According to r²SCAN, neutral Co on the Fe site (Co_Fe) in tetragonal FeCoHfSi2 (space group I-4m2, No. 119) (calculated in a cell of 25 atoms) has an average outward displacement of the defect's nearest neighbors of 0.009 Å and a maximum host-atom displacement of 0.023 Å. At the HSEsol level, monoclinic Sn2GeSi2 (110) (space group C2/m, No. 12) (8.2 Å film with H-terminated surfaces) (remark: doubtful: this k-mesh is coarse for a metal) shows a CBM depth below vacuum of 3.20 eV. At the Stillinger-Weber (force field) level, CdHg2SeTe2 (space group Cmc21) shows a volume per atom of 31.7 A^3/atom. According to HSE12s, a (10-10) film of Fe2Ge (about 11 Å thick, with Co for the outermost Fe) has a magnetization M of 1.86 μ_B/atom.